Simulation summary

InNbO4 in Cmmm by PW91 (remark: doubtful: it includes the strain energy of another functional's geometry) → heat of formation -2.21 eV/atom
ZnGeTe₂ in R-3m by DFT-PBE → heat of formation -0.13 eV/atom
ScInO₃ in Cc by MACE-MPA-0 (machine-learned potential) → heat of formation -2.60 eV/atom
Ti₂HfCN₂ in I4/mmm by r²SCAN+D3(BJ) → heat of formation -1.67 eV/atom
Ta₂W₂Se₅Te₃ in P3m1 by DFT (LDA) (remark: doubtful: it includes the strain energy of another functional's geometry) → heat of formation -0.48 eV/atom
IrCo₂ in C2/m by DFT-PBE → heat of formation 0.05 eV/atom
YInGa₂O₆ in P-3m1 by DFT-PBEsol → heat of formation -2.32 eV/atom
CoNi2Si6 in P-3m1 by TPSS (remark: doubtful: it includes the strain energy of another functional's geometry) → heat of formation -0.41 eV/atom
GeSiO₄ in P-3m1 by DFT-PBEsol → heat of formation -2.15 eV/atom
Zn₃S₂Se in P3m1 by SevenNet-l3i5 (machine-learned potential) → heat of formation -0.77 eV/atom
CaCdCr₂O₆ in Pmc2₁ by PBE+U → heat of formation -2.17 eV/atom
TaNbC₂ in R-3m by DFT-PBEsol → heat of formation -0.67 eV/atom
W₂S₃Se in P3m1 by PET-OMAD-S (machine-learned potential) (remark: doubtful: it includes the strain energy of another functional's geometry) → heat of formation -0.82 eV/atom
SrSn₂ in P4₃32 by DFT-r2SCAN (remark: doubtful: it includes the strain energy of another functional's geometry) → heat of formation -0.45 eV/atom
Hf₂Ta₃NbC₆ in Pm by DFT-r2SCAN → heat of formation -0.90 eV/atom
TiP-type ZrAs in P6₃/mmc by PET-OMat-S (machine-learned potential) → heat of formation -1.15 eV/atom